Computed values

Calculations on Ga₃Ni₄ (R3̄) with DFT-r2SCAN yield a states at the Fermi level of 0.52 per eV per atom. With DFT-r2SCAN, we obtain for Ca5Al5Bi (P-6m2) a states at the Fermi level of 0.13 per eV per atom. Calculations on CaSc₃Zn₄ (P4/mmm) with DFT-r2SCAN yield a states at the Fermi level of 0.65 per eV per atom. Calculations on InNb₆Si (Pm3̄) with DFT-r2SCAN yield a states at the Fermi level of 1.30 per eV per atom.